LDA run on Li8S3O (space group Pm-3m) (remark: doubtful: the cell and its end members may not have kept one structure) finished: energy of mixing from Li2O and Li2S in the Fm-3m structure = 87.08 meV/atom